- low-density amorphous structure of InGaZnO4 at 5.24 grams per cubic centimetre, In atom (with a share of the trapped electrons; neighbours O at 2.12, 2.16 and 2.28 Å; nearest metal Zn at 2.60 Å; 1.79 Å from the defect) at an O vacancy (charge 0; the missing O was bonded to 1 In and 2 Zn; nearest metals Zn at 1.6 Å, In at 1.8 Å, Zn at 2.1 Å, Zn at 3.8 Å and In at 4.0 Å): r²SCAN ΔSCF (remark: not checked against measurements; a learned potential made the glass) In 3d core-level binding energy shift relative to the In average in the defect-free film -0.06 eV